{"formula": "C dangling bond (backed by three Si, a C adatom over a second-layer C) near the interface of nitrided SiO2 on the polar faces of 4H-SiC", "case": "0.5 Å into the amorphous SiO2 from interface 1, the Si face, (0001), of 4H-SiC against nitrided SiO2, total charge 0, reaction: C• + H2 → C-H + H", "xc": "r2SCAN+rVV10", "remark": "one path at one site in one model; the same calculation in HSE06 missed its lab check", "energy barrier from the initial state to the transition state [eV]": 0.34, "reverse reaction barrier [eV]": 0.31, "reaction energy (negative = exothermic) [eV]": 0.02}
{"formula": "Si dangling bond back-bonded to two Si and one O near the Al2O3/Si(001) interface", "case": "0.6 Å into the Si from interface 1, the upper (001) face of Si against Al2O3, total charge 0, reaction: Si• + H2 → Si-H + H", "xc": "HISS", "remark": "one path at one site in one model; the released atom ends up bonded, not free; may include a change elsewhere in the stack; the same calculation in HSE06 missed its lab check", "energy barrier from the initial state to the transition state [eV]": 0.89}
{"formula": "a Si dangling bond (backed by two Si and one Ge) near the interface of HfO2/SiO2 on Si0.75Ge0.25(001) strained to Si", "case": "0.4 Å into the Si0.75Ge0.25 from interface 1, the upper (001) face of Si0.75Ge0.25 against SiO2, total charge 0, reaction: Si-H → bare Si + H in a nearby bond", "xc": "RPBE", "remark": "one path at one site in one model; the same calculation in HSE06 missed its lab check", "energy barrier from the initial state to the transition state [eV]": 2.28}
{"formula": "a Ga dangling bond (backed by three N) near the interface of Si3N4 on the polar faces of GaN", "case": "0.6 Å into the GaN from interface 1, the Ga face, (0001), of GaN against Si3N4, total charge 0, reaction: Ga• + H2 → Ga-H + H", "xc": "HSE06 hybrid DFT", "remark": "one path at one site in one model; the released atom ends up bonded, not free; not checked against measurements", "energy barrier from the initial state to the transition state [eV]": 0.65, "reverse reaction barrier [eV]": 1.40, "reaction energy (negative = exothermic) [eV]": -0.74}